r²SCAN run on Zr₄O₅N₂ (space group No. 1) finished: electron density-of-states effective mass = 0.98 m₀, effective density of states for electrons at T = 300 K = 2.4e+19 per cm³, energy separation to the next conduction band = 0.22 eV, mh* = 2.0 m₀, hole DOS mass mdh = 2.1 m₀, valence band effective density of states Nv at 300 K = 7.7e+19 per cm³
r²SCAN run on PrSF (space group No. 129) finished: electron density-of-states effective mass = 0.45 m₀, effective density of states for electrons at T = 300 K = 7.5e+18 per cm³, energy separation to the next conduction band = 1.50 eV, mh* = 0.69 m₀, hole DOS mass mdh = 2.1 m₀, valence band effective density of states Nv at 300 K = 7.4e+19 per cm³
r2SCAN+rVV10 run on SbSeF (space group No. 156) finished: electron density-of-states effective mass = 0.22 m₀, effective density of states for electrons at T = 300 K = 2.6e+18 per cm³, energy separation to the next conduction band = 2.02 eV, mh* = 0.58 m₀, hole DOS mass mdh = 1.2 m₀, valence band effective density of states Nv at 300 K = 3.3e+19 per cm³
r2SCAN+U run on La₂CuCoO₆ (space group No. 148) finished: electron density-of-states effective mass = 2.9 m₀, effective density of states for electrons at T = 300 K = 1.3e+20 per cm³, energy of the next same-spin conduction band above the lowest conduction band = 1.13 eV, energy separation to the opposite-spin conduction band minimum = 0.51 eV, mh* = 0.67 m₀, hole DOS mass mdh = 1.8 m₀
r²SCAN run on BP3N6 (space group P21/c) finished: electron density-of-states effective mass = 6.1 m₀, effective density of states for electrons at T = 300 K = 3.7e+20 per cm³, energy separation to the next conduction band = 0.00 eV, mh* = 2.8 m₀, hole DOS mass mdh = 5.9 m₀, valence band effective density of states Nv at 300 K = 3.6e+20 per cm³
r²SCAN run on Mg2Ge3O8 (space group C2/m) finished: electron density-of-states effective mass = 0.35 m₀, effective density of states for electrons at T = 300 K = 5.2e+18 per cm³, energy separation to the next conduction band = 3.01 eV, mh* = 4.5 m₀, hole DOS mass mdh = 11 m₀, valence band effective density of states Nv at 300 K = 9.3e+20 per cm³
r2SCAN+rVV10 run on K₂CeHo₂S₆ (space group No. 12) finished: electron density-of-states effective mass = 36 m₀, effective density of states for electrons at T = 300 K = 5.4e+21 per cm³, energy separation to the next conduction band = 0.15 eV, mh* = 1.9 m₀, hole DOS mass mdh = 4.8 m₀, valence band effective density of states Nv at 300 K = 2.6e+20 per cm³
r2SCAN+rVV10 run on RbLiTeCl₆ (space group No. 149) finished: electron density-of-states effective mass = 3.1 m₀, effective density of states for electrons at T = 300 K = 1.4e+20 per cm³, energy separation to the next conduction band = 0.22 eV, mh* = 27 m₀, hole DOS mass mdh = 28 m₀, valence band effective density of states Nv at 300 K = 3.7e+21 per cm³